Pt2SnHfSe8 in P2/m, monoclinic | r2SCAN+rVV10 (remark: without LO-TO splitting) | top zone-centre optical mode 242 1/cm
Hf4PtPd in P4/mmm, +2.4% uniaxial strain along [001] | r2SCAN (remark: without LO-TO splitting) | top zone-centre optical mode 174 1/cm
In3P2 in P-3m1 | SOGGA11 (remark: without LO-TO splitting) | top zone-centre optical mode 220 1/cm
SrAgIn in Imm2, -2.25% biaxial strain in the (001) plane | PET-OMAD-S (machine-learned potential) (remark: without LO-TO splitting) | top zone-centre optical mode 143 1/cm
D019 Co3W, uniaxially strained by -2% along [0001] | EAM (force field) (remark: without LO-TO splitting) | top zone-centre optical mode 316 1/cm
Hg2SeTe in P3m1, trigonal, +2.25% [1-100] uniaxial strain, lateral dimensions fixed | PET-OMAD-S (machine-learned potential) (remark: without LO-TO splitting) | top zone-centre optical mode 163 1/cm
FeCuB2 in Imm2 | HSE06 (remark: doubtful: a missing or small moment may come from starting with too little spin, or none; without LO-TO splitting) | top zone-centre optical mode 865 1/cm
BiLaNa2S4 in P2/m, monoclinic, uniaxially strained by +1.5% along [100] | r2SCAN (remark: without LO-TO splitting) | top zone-centre optical mode 263 1/cm
Cd2Cs2SSe2 in C2/m, monoclinic, (100) biaxial strain, ε = -1% | SevenNet-0+D3(BJ) (machine-learned potential) (remark: without LO-TO splitting) | top zone-centre optical mode 288 1/cm
GaVO4 in I-4 | r2SCAN (remark: without LO-TO splitting) | top zone-centre optical mode 988 1/cm
Al6N4PAs in P3m1 | PBEsol (remark: without LO-TO splitting) | top zone-centre optical mode 764 1/cm
In2Al2N3As in Cmm2, on the lattice of Ga2Al2N3As | r2SCAN (remark: without LO-TO splitting) | top zone-centre optical mode 745 1/cm
Zn3HgCd2S6 in P3m1, trigonal, (10-10) biaxial strain, ε = -2% | PBEsol (remark: without LO-TO splitting) | top zone-centre optical mode 346 1/cm
AlSe in Pnnm | r2SCAN (remark: without LO-TO splitting) | top zone-centre optical mode 440 1/cm
Cr7Ge in Pm-3, -0.5% biaxial strain in the (001) plane | r2SCAN (remark: without LO-TO splitting) | top zone-centre optical mode 335 1/cm
YNa2CsCl6 in R3, rhombohedral | r2SCAN (remark: without LO-TO splitting) | top zone-centre optical mode 268 1/cm
BeNaAs in P-6m2, hexagonal | PET-OMat-S+D3(BJ) (machine-learned potential) (remark: without LO-TO splitting) | top zone-centre optical mode 601 1/cm
Sr5MgS6 in C2/m, +2.4% uniaxial strain along [010], other dimensions held | HSE06 (remark: without LO-TO splitting) | top zone-centre optical mode 258 1/cm
PdRb2H6 in Fm-3m, cubic, uniaxially strained by +1.6% along [110] | r2SCAN (remark: without LO-TO splitting) | top zone-centre optical mode 1965 1/cm
TaAg2Al3 in P4mm | MACE-MPA-0 (machine-learned potential) (remark: without LO-TO splitting) | top zone-centre optical mode 266 1/cm
NbMo3 in Fm-3m | HSE06 (remark: without LO-TO splitting) | top zone-centre optical mode 260 1/cm
AlFBrI in R3m, rhombohedral | SevenNet-l3i5+D3(BJ) (machine-learned potential) (remark: without LO-TO splitting) | top zone-centre optical mode 360 1/cm
β-Sn in I41/amd, -0.8% biaxial strain in the (100) plane | PBEsol (remark: without LO-TO splitting) | top zone-centre optical mode 135 1/cm; vs measured: Sn (β-Sn, I41/amd): highest zone-centre phonon 126.6 cm⁻¹ (Γ5 mode, zero-pressure value of fit to pressure data, Raman spectroscopy)
AuBaSi in P63/mmc, hexagonal | HSE06 (remark: without LO-TO splitting) | top zone-centre optical mode 257 1/cm